Simulation summary

rearranged model of amorphous InGaZnO4 with OH termination in which fluorine replaces 1.7 OH groups per square nanometer, 1.16 nm² cell
functional: r²SCAN+rVV10
remark: one patch of a glass that a learned potential made
average Bader charge, before surface modification, on surface Ga atoms that receive 1 added F: 1.96 e
final-state mean Bader charge of surface gallium bonded to 1 added F: 2.00 e
mean Ga–O back-bond length before modification, for back bonds that stay intact, surface Ga bonded to 1 of the added F: 1.857 Å
mean Ga–O back-bond length after modification, intact back bonds of surface Ga bonded to 1 added F: 1.849 Å

hydroxylated monoclinic HfO2(-111), with 2.3 terminal OH and 2.3 bridging OH per nm², O atom (bonded to H and C, and to Hf of the surface; donating an H bond to O) of intact adsorbed MeOH, coverage 0.76 per nm²
functional: r²SCAN on r²SCAN+rVV10 geometries
ground-state Bader charge of O: -1.25 e
Bader charge on core-ionised O, counting the hole's positive charge: -0.76 e
adsorbate's uptake of Bader electrons in response to core ionisation (overstates the charge transfer): 0.19

orthorhombic Hf0.5Zr0.5O2 thin film between (111)-oriented TiN electrodes, N atom (bonded to 3 Ti at 2.10 to 2.15 Å and 2 Zr at 2.15 to 2.19 Å; 3.6 Å from the defect's centre; 1.3 Å outside the electrode's outer plane that the polarization points towards) at Al on Ti's site (in the electrode's outer plane that the polarization points towards) in a stack
functional: PBEsol ΔSCF on r²SCAN geometries
remark: atoms' shifts narrowly missed their lab check; one small model of the interface; includes a wider rearrangement of the stack; atoms move off their sites; the stack's own moments are left out
N 1s BE (vs. E_F, calibrated to one measured line): 397.34 eV
N 1s binding energy shift with respect to the average peak position within the electrode without the defect: 0.02 eV
nitrogen 1s chemical shift excluding final-state screening, referred to the average photoemission line inside the electrode when the defect is not present: -0.08 eV
final-state shift ΔE_final(N 1s) from the defect-free electrode-interior average: 0.10 eV

clean Cu(111) surface, reaction Hf(NMe2)4 → C8H23HfN4* + H* (by C-H scission; Hf(NMe2)4 = tetrakis(dimethylamido)hafnium) at a full inhibitor layer of ethanethiol (bound by EtSH → C2H5S* + ½ H2; 6.1 per nm²), less one molecule per cell,, 1.48 nm² cell
functional: rev-vdW-DF2//r²SCAN+rVV10
remark: not checked against measurements; an unconfirmed saddle
transition-state energy relative to the separated reactants: 0.78 eV
transition-state energy relative to the adsorbed state: 1.41 eV

NEt3 adsorbed on amorphous Si3N4 with 4.3 NH2 and 4.3 NH per nm², coverage 0.86 per nm², intact
functional: HSE06-D3//r²SCAN+rVV10
remark: not checked against measurements; one small patch, and a learned potential made the glass; the surface is metastable, as it has a lower form
ΔE_ads (negative means binding): -0.73 eV

Hf3Cu4Ge2 (space group P-62m), r2SCAN structure
functional: r²SCAN with spin–orbit coupling + Boltzmann transport with a constant relaxation time
remark: the same calculation in r2SCAN missed its lab check on Hall coefficients for a constant mean free path
ordinary Hall effect (OHE) coefficient in a weak a-axis magnetic field at 295 K (negative for electrons): -3.58 ×10⁻¹⁰ m³/C
low-field ordinary Hall coefficient R_H at 295 K for B ∥ c: 2.27 ×10⁻¹⁰ m³/C
directional mean of the ordinary Hall coefficient for ω_cτ ≪ 1 at 295 K (R_H < 0 for electrons): -1.63 ×10⁻¹⁰ m³/C

wurtzite AlN, Al self-interstitial (Al_i), charge -1
functional: DFT-r2SCAN
Bader atomic charge at a single Al site (distance to defect centre: 0.0 Å): -0.24 e
Bader atomic charge at a single N site (distance to defect centre: 1.8 Å): -2.56 e
Bader atomic charge at a single Al site (distance to defect centre: 2.2 Å): 2.28 e
mean Bader charge per atom for 2 N atoms lying 2.5 Å from the defect center: -2.39 e
mean Bader charge per atom for 2 Al atoms lying 2.5 Å from the defect center: 2.38 e
mean Bader charge per atom for 2 Al atoms lying 2.6 Å from the defect center: 2.37 e

diamond-cubic Ge (space group Fd-3m), Bi on Ge's site next to a vacancy of Ge, net spin 2 μB at charge -1 and 1 μB at charge -2
functional: DD-r²SCAN
remark: the spin is unsure; depends on the cell's size; such values missed their lab check
vertical emission energy for radiative electron capture at charge state -1: 0.32 eV
vertical photoionization energy for electron emission from charge state -2: 0.38 eV
vertical PL energy, valence band hole captured by the defect at q = -2: 0.32 eV
vertical photoionization energy for hole emission from charge state -1: 0.39 eV

Ge substituted at the Ti position in non-crystalline TiN, mean over sites
functional: RPBE on r²SCAN geometries
remark: not checked against measurements; a learned potential made the glass; some hops differ from the host atom's; some hops don't start from their lowest state; sites were chosen for an easy hop of the host's atom
dopant–vacancy pair binding energy, adjacent Ti vacancy, positive if attractive: 0.17 eV
difference in vacancy-mediated diffusion activation energy from Ti self-diffusion, taken as barrier difference less vacancy binding energy: -0.62 eV

solid Y(C11H20NO2)3 (C11H20NO2 has SMILES COCCN=C(C)C=C([O-])C(C)(C)C), molecular crystal, space group P-1, 2 formula units per primitive cell, hypothetical packing copied from the Er analogue
functional: rev-vdW-DF2
remark: this method missed its lab check on differences between like compounds; this functional's sublimation energies depend on the pseudopotentials
electronic energy change on sublimation (no vibrational terms): 185.4 kJ mol⁻¹
ΔH_sub(298 K) estimated as ΔE_static − 2RT: 180.4 kJ mol⁻¹
static sublimation energy without molecular relaxation: 205.2 kJ mol⁻¹
energy change upon gas-phase geometry optimization of a molecule extracted from the crystal: -19.8 kJ mol⁻¹

wurtzite-type ZnO with magnesium substituted on 58.3% of the cation sites, stress-free, one quasi-random Mg28Zn20O48 cell, lowest unconstrained path found for polarization reversal in 48 formula units
functional: DFT-r2SCAN
remark: not checked against measurements; its saddle is one of uniform reversal
polarization switching barrier: 29.2 meV per formula unit

reactant complex for WCl5 + Si(OH)(CH3)(OSiH3)2 → W(OSi(CH3)(OSiH3)2)Cl4 + HCl in the gas phase, doublet; second reactant: a molecular model of a silanol beside a methyl; surface modeled: a low-k organosilicate
functional: ωB97X-D3(BJ)
S_rel (298 K, 1 bar, separated reactants as zero): -193.7 J/(mol K)
Hirshfeld partial charge summed over the first reactant's atoms: -0.15 e
α minus β electron population on the first reactant's atoms: 0.98

reaction of adsorbed Al(CH3)3Cl with adsorbed Rh(PF3)2 to form adsorbed Rh(CH3)(PF3)2 and Al(CH3)2Cl on Rh(111)
functional: RPBE//rev-vdW-DF2
remark: a pose with a barely broken bond is lower; a lower path, on which other bonds change too, may exist; only an estimate, as no saddle converged
activation barrier with respect to the separately adsorbed reactants: 1.08 eV

amorphous SiO2 with 4.1 OH/nm², reaction [C2H2N3]* + Hf(NMe2)4 → NMe2* + [C2H2N3]Hf(NMe2)3 (Hf(NMe2)4 = tetrakis(dimethylamido)hafnium) at a full inhibitor layer of 1,2,4-triazole (bound by triazole + OH* → C2H2N3* + H2O; 3.4 per nm²), less one molecule per cell,, 1.45 nm² cell
functional: rev-vdW-DF2//r²SCAN+rVV10
remark: not checked against measurements; one patch of a glass that a learned potential made; the slab has a lower form
transition-state energy relative to the separated reactants: -0.56 eV
transition-state energy relative to the adsorbed state: 0.41 eV
reaction energy before product desorption, relative to the separated reactants: -1.80 eV
reaction energy to the fully separated products, referenced to the separated reactants: -0.77 eV

O at the coincidence interface of Rh(111) with O-terminated α-quartz SiO2(0001), most stable interstitial site, one solute atom per 0.81 nm², matched at 13:4 surface cells, rotated by 13.9°, SiO2 strained by -1.5% and -1.5%
functional: DFT-r2SCAN
remark: not checked against measurements; an idealized interface, with no sites tried inside the SiO2
E_seg relative to an interstitial site in bulk Rh (negative if bound): -2.04 eV

IrF(ad) + H(ad) → Ir(ad) + HF(ad) on IrSi(011) (Si termination, b < a < c)
functional: optB88-vdW//rev-vdW-DF2
remark: this method puts whole depositions too far uphill
reaction energy for separately adsorbed reactants and products: 0.59 eV

Ti:Hf0.5Zr0.5O2 in the non-polar Pbcn phase, 25% Ti on cation sites, stress-free, one quasi-random Hf12Zr12Ti8O64 cell
functional: HSE06 on r²SCAN+rVV10 geometries
remark: not checked against measurements
highest occupied level relative to that of the polar Pca2_1 phase, aligned at the anions: -0.36 eV
conduction-band-minimum shift from the polar Pca21 phase's value, anion-aligned: 0.20 eV

Ru(C2H5)Cl3* + H* -> RuCl3* + C2H6* on Ru (0001)
functional: r²SCAN+rVV10//rev-vdW-DF2
remark: the same calculation in rev-vdW-DF2 missed its lab check; only an estimate, as no saddle converged; further bonds break past the saddle
activation barrier with respect to the separately adsorbed reactants: 0.93 eV

TaN (space group P-6m2), Cu migration by the vacancy mechanism, on N's site, paired with a vacancy of N
functional: PBEsol on r²SCAN geometries
remark: the same calculation in r2SCAN missed its lab check; may not be converged with the cell's size
activation energy of diffusion at a fixed vacancy concentration: 2.16 eV

missing O atom with F added, near the boundary of amorphous HfO2 on amorphous InGaZn4O7, 0.6 Å into the amorphous InGaZn4O7 from interface 1
functional: DFT-r2SCAN
remark: one site in one model; shallow levels aren't counted
q for E_VBM ≤ E_F ≤ E_CBM in a-InGaZn4O7: 1 e

H/Si(111) at 1 ML coverage (one H atop each surface Si), band of the antisymmetric deformation of CH3 bonded to N (the higher in wavenumber of 2 such; 3 modes per cell) at the reacting site after the step Si-H* + Hf(NEtMe)4 → Si-Hf(NEtMe)3* + HNEtMe, 1.2 nm² cell
functional: r²SCAN+rVV10
remark: the product may have lower forms
ω_harm (intensity-weighted mean): 1502 cm^-1
vibrational wavenumber in the harmonic approximation with hydrogen exchanged for deuterium: 1073 cm^-1

WSi2, (2 1 -1) facet, C11b structure, unreconstructed, vicinal to (110), lowest-energy edge termination in PBEsol at midway chemical potentials, whose least coordinated atom is Si with 5 neighbours, stoichiometric
functional: LDA on rescaled PBEsol geometries
remark: not checked against measurements
surface energy σ: 2.7 J/m2

[Ru(HS)(H2O)5]2+ in water, octahedral, doublet; ligand, in any protonation state: sulfide
functional: B3LYP-D4/C-PCM with no outer waters
highest harmonic vibrational frequency: 3804 cm^-1

gas-phase ion-pair formation e⁻ + SiF(NMe2) → Si(NMe2)⁺ + F⁻ + e⁻
functional: ωB97M-V//ωB97X-D3(BJ)
remark: not checked against measurements
0 K thermochemical threshold energy: 9.30 eV

electron-impact ion-pair formation from gas-phase RuH(CO)2 giving Ru(CO)2⁺ and H⁻
functional: ωB97M-V//ωB97X-D3(BJ)
remark: not checked against measurements
0 K thermochemical threshold energy: 9.26 eV

rearranged F-bearing amorphous Al2O3 surface at an adsorbed HF coverage of 3.6 nm⁻², 1.11 nm² cell
functional: r²SCAN+rVV10
remark: a rebuilt layer, which a real surface needn't reach; one patch of a glass that a learned potential made
shift of the vacuum level from the unmodified surface, relative to the potential deep in the slab: -0.13 eV

GaN (space group P63mc), I2 stacking fault on (0001), under 2% tensile biaxial strain in the plane
functional: HSE06 on r²SCAN geometries
change in electron potential energy across the fault in the direction of the cation face: -0.272 eV

the product complex of the gas-phase ligand exchange Pt(acac)2 + Al(CH3)3 → Pt(acac)(CH3) + Al(acac)(CH3)2, singlet; acac: acetylacetonate
functional: ωB97M-V//ωB97X-D3(BJ)
remark: not checked against measurements
enthalpy at 298 K with respect to the infinitely separated reactants: -290.5 kJ mol⁻¹

the reaction IrF5* → IrF4* + F* on Al/Ir-terminated IrAl(110)
functional: optB88-vdW//rev-vdW-DF2
remark: the same calculation in rev-vdW-DF2 missed its lab check
forward barrier E_a,fwd, referenced to the adsorbed reactant: 0.31 eV

a free-standing (011) film of 8 cation layers cut from monoclinic (P21/c) ZrO2, at -1.5% biaxial strain, bare
functional: one-shot HSE06 on r²SCAN+rVV10 orbitals and geometries
remark: not checked against measurements; the k-mesh can miss a band edge
mean IE of the two faces: 7.83 eV
mean electron affinity of the two faces: 2.42 eV
calculated band gap E_g (counting any surface states): 5.4 eV

gas-phase dissociation RhCp(CNMe) → RhCp + CNMe, CNMe: methyl isocyanide
functional: ωB97M-V//ωB97X-D3(BJ)
remark: not checked against measurements; far from the other functionals; a ground state's spin is unsure
BDE at 0 K: 1.67 eV

AlN:Er (50 cat%), layered hexagonal structure with the layers fixed flat, stress-free, one quasi-random Al24Er24N48 cell
functional: DFT (LDA)
remark: the same calculation in HSE06 missed its lab check; 4f levels left out
calculated band gap E_g (counting any defect levels): 1.1 eV